Calculations on SrMg8Ir4 [I4/mmm] with hybrid DFT (HSE06) yield a N(E) within ~0.4 eV of E$_{F}$ of 0.456 states/eV per atom.

With DFT-PBEsol, we obtain for a Pd dopant on an Ir site (Pd$_{Ir}$) (site 1 of 2) in Ti$_{6}$Ir$_{7}$Al$_{16}$ [Fm$\bar{3}$m, #225] (on 1 of 7 sublattice sites) a N(E) within ~0.4 eV of E$_{F}$ of 0.464 states/eV per atom.

With DFT (r2SCAN), we obtain for a Pt dopant on an Ir site (Pt$_{Ir}$) (next to 6 Hf, 4 Ir and 2 Mg) in MgHf$_{5}$Ir$_{6}$ [C2/m, #12] (on 1 of 12 sublattice sites) a N(E) within ~0.4 eV of E$_{F}$ of 0.549 states/eV per atom.

Calculations on rock-salt YSe [Fm$\bar{3}$m, #225] with HISS yield a N(E) within ~0.4 eV of E$_{F}$ of 0.382 states/eV per atom.

With hybrid DFT (HSE06), we obtain for Mg substituting for Ti (site 1 of 2) in Ti4CrAlC2 [P-6m2] (25% Mg) (remark: doubtful: the cell isn't fully relaxed) a N(E) within ~0.4 eV of E$_{F}$ of 0.425 states/eV per atom, a spin polarization near the Fermi level of 7.50 %, a net spin magnetisation per cell of 4.004 Bohr magnetons and a largest single-site spin moment (m$_{max}$) of 4.259 Bohr magnetons.

Calculations on LuPd$_{2}$Si$_{2}$ [I4/mmm, #139] with DFT (r2SCAN) yield a N(E) within ~0.4 eV of E$_{F}$ of 0.449 states/eV per atom.

With WC, we obtain for NiAu4Cu2 [I4/mmm] a N(E) within ~0.4 eV of E$_{F}$ of 0.478 states/eV per atom.

Calculations on the neutral Cu interstitial (Cu$_{i}$) in InGa$_{2}$B$_{2}$Sb$_{5}$ [Cm, #8] (30-atom simulation cell) with DFT (LDA) yield a N(E) within ~0.4 eV of E$_{F}$ of 0.213 states/eV per atom.

With optB88-vdW, we obtain for the neutral B interstitial (B$_{i}$) in La$_{2}$Nb$_{2}$O$_{5}$S$_{2}$ [I4/mmm, #139] (33-atom simulation cell) a N(E) within ~0.4 eV of E$_{F}$ of 0.112 states/eV per atom.

With MVS, we obtain for a neutral Pd-site vacancy (V$_{Pd}$) in ScHfPtPd [F$\bar{4}$3m, #216] (32-atom simulation cell) a N(E) within ~0.4 eV of E$_{F}$ of 0.801 states/eV per atom.

Calculations on CaCoSi [P4/nmm, #129] with DFT-PBEsol yield a N(E) within ~0.4 eV of E$_{F}$ of 0.630 states/eV per atom.

With vdW-DF-cx, we obtain for Mg3PtPd2Zn3 [P-62m] a N(E) within ~0.4 eV of E$_{F}$ of 0.339 states/eV per atom.

Calculations on Ba$_{3}$MnSb$_{2}$O$_{6}$ [P$\bar{3}$, #147] with BEEF-vdW yield a N(E) within ~0.4 eV of E$_{F}$ of 0.215 states/eV per atom, a spin polarization near the Fermi level of 11.29 % and a largest single-site spin moment (m$_{max}$) of 4.312 Bohr magnetons.

Calculations on Cl substituting for Se in Rh3Bi2Se2 [C2/m] (1 in 8) with vdW-DF3-opt1 yield a N(E) within ~0.4 eV of E$_{F}$ of 0.480 states/eV per atom.

Calculations on a neutral Y-on-Pt antisite (Y$_{Pt}$) in MgYPt$_{2}$ [Fm$\bar{3}$m, #225] (32-atom simulation cell) with AM05 yield a N(E) within ~0.4 eV of E$_{F}$ of 0.477 states/eV per atom.

Calculations on Zr substituting for Ti (site 1 of 2) in Ti4MoC5 [R-3m] (8.33% Zr) with DFT-PBEsol yield a N(E) within ~0.4 eV of E$_{F}$ of 0.275 states/eV per atom.

With SOGGA, we obtain for Bi$_{2}$Sn$_{3}$As$_{6}$ [Cm, #8] a N(E) within ~0.4 eV of E$_{F}$ of 0.300 states/eV per atom.

Calculations on a neutral Al-on-Hf antisite in Hf3Au2CuAl3 [P31m] (27-atom cell) with DFT (r2SCAN) yield a N(E) within ~0.4 eV of E$_{F}$ of 0.384 states/eV per atom.

Calculations on Sc$_{8}$Te$_{3}$Se [Amm2, #38] with r2SCAN+SOC yield a N(E) within ~0.4 eV of E$_{F}$ of 0.822 states/eV per atom.

With TPSS, we obtain for a Ta dopant on a Pt site (Ta$_{Pt}$) in damiaoite (PtIn$_{2}$) (on 1 of 8 sublattice sites) a N(E) within ~0.4 eV of E$_{F}$ of 0.459 states/eV per atom.

With TASK, we obtain for Ca$_{2}$Zn$_{3}$Al [Cm, #8] a N(E) within ~0.4 eV of E$_{F}$ of 0.379 states/eV per atom.

With N12, we obtain for As substituting for Si in LaCu2GeSi [I4mm] (1 in 5) a N(E) within ~0.4 eV of E$_{F}$ of 0.275 states/eV per atom.

With DFT-PBEsol, we obtain for Mg$_{2}$BiO$_{4}$ [I4$_{1}$/amd, #141] a N(E) within ~0.4 eV of E$_{F}$ of 0.279 states/eV per atom.

With r2SCAN+rVV10, we obtain for full-Heusler MnCo$_{2}$Ge a N(E) within ~0.4 eV of E$_{F}$ of 0.363 states/eV per atom, a spin polarization near the Fermi level of 62.23 % and a largest single-site spin moment (m$_{max}$) of 3.226 Bohr magnetons. When it is measured, the ordered moment is 3.61 μB (for Mn, spin moment, neutron scattering).

Calculations on a Na dopant on a Zr site (Na$_{Zr}$) in HfZrAsP [P6$_{3}$mc, #186] (on 1 of 8 sublattice sites) with OFR2 yield a N(E) within ~0.4 eV of E$_{F}$ of 0.342 states/eV per atom.

With DFT (r2SCAN), we obtain for PbCdSn$_{2}$Te$_{4}$ [Imma, #74] (remark: doubtful) a N(E) within ~0.4 eV of E$_{F}$ of 0.141 states/eV per atom.

Calculations on a neutral C-site vacancy (V$_{C}$) (next to 2 Mo, 3 Ti and 1 W) in WTi$_{3}$Mo$_{2}$C$_{6}$ [C2/m, #12] (36-atom simulation cell) with DFT (r2SCAN) yield a N(E) within ~0.4 eV of E$_{F}$ of 0.339 states/eV per atom.

Calculations on Pd$_{6}$Ga$_{6}$AlCd$_{2}$ [R$\bar{3}$, #148] with DFT-PBEsol (remark: doubtful) yield a N(E) within ~0.4 eV of E$_{F}$ of 0.343 states/eV per atom.

With DFT (r2SCAN), we obtain for Y$_{5}$Ir$_{2}$Sb [Fmmm, #69] a N(E) within ~0.4 eV of E$_{F}$ of 0.800 states/eV per atom.

Calculations on a neutral Zn-on-Al antisite (Zn$_{Al}$) (next to 6 Al and 6 Zn) in Zn$_{2}$Al$_{3}$ [P$\bar{3}$m1, #164] (35-atom simulation cell) with DFT (r2SCAN) yield a N(E) within ~0.4 eV of E$_{F}$ of 0.347 states/eV per atom.

With hybrid DFT (HSE06), we obtain for Mo2Ru3Co3 [Amm2] a N(E) within ~0.4 eV of E$_{F}$ of 0.507 states/eV per atom.

With HSE06+D3(BJ), we obtain for I substituting for S in HfSnS2Te2 [P-3m1] (1 in 8) a N(E) within ~0.4 eV of E$_{F}$ of 0.231 states/eV per atom.